First-principles data

[PBEsol+D3(BJ)] AlInGa2O6 (Cm) (remark: doubtful: it includes the strain energy of another functional's geometry): energy of mixing from AlGaO3 and InGaO3 in the C2/m structure = 76.14 meV/atom